DFT results

Within HSE06 on r2SCAN geometries, a Zn atom (bonded to 4 O; 3.84 Å from the defect) at interstitial H (charge +1; as a hydroxyl; nearest metals Zn at 2.4 Å, Zn at 2.4 Å, Zn at 2.5 Å, Zn at 2.8 Å and Zn at 2.8 Å) in amorphous indium zinc oxide with an atomic In:Zn ratio of 1:5 (remark: such values missed their lab check; a learned potential made the glass) is found to have a C_Q(⁶⁷Zn) of -12.5 MHz.

Within LAK on r2SCAN geometries, a Zn atom (neighbours O at 1.90, 1.94, 2.03 and 2.18 Å; nearest metal In at 2.77 Å; 2.93 Å from the defect) at interstitial H (charge +1; as a hydroxyl; nearest metals Zn at 2.5 Å, Zn at 2.5 Å, Zn at 2.5 Å, In at 2.7 Å and In at 2.8 Å) in amorphous indium zinc oxide with an atomic In:Zn ratio of 1:1 (remark: such values missed their lab check; a learned potential made the glass; includes a lasting rearrangement of the glass) is found to have a C_Q(⁶⁷Zn) of 32.9 MHz and a quadrupolar asymmetry of 0.68.

Within LAK on r2SCAN geometries, a Zn atom (bonded to 4 O; 3.69 Å from the defect) at an O vacancy (charge 0; the missing O was bonded to 3 Ga; nearest metals Ga at 1.5 Å, Ga at 1.9 Å, Ga at 2.1 Å, Zn at 3.2 Å and Zn at 3.6 Å) in amorphous gallium zinc oxide with an atomic Ga:Zn ratio of 1:1 (remark: such values missed their lab check; a learned potential made the glass; includes a lasting rearrangement of the glass) is found to have a C_Q(⁶⁷Zn) of -17.0 MHz.

A Zn atom (with a share of the trapped electrons; neighbours O at 1.86 and 2.18 Å; nearest metal Ga at 2.42 Å; 2.61 Å from the defect) at interstitial H (charge -1; as a hydroxyl; nearest metals Ga at 2.5 Å, Zn at 2.6 Å, Zn at 2.7 Å, Zn at 2.8 Å and Ga at 2.8 Å) in amorphous gallium zinc oxide with an atomic Ga:Zn ratio of 1:2 was studied in HSE06 on r2SCAN geometries (remark: such values missed their lab check; a learned potential made the glass; metals trap two of the electrons, and in HSE06 such forms are almost never as stable as charge +1), where its C_Q(⁶⁷Zn) equals -48.8 MHz and its quadrupolar asymmetry equals 0.73.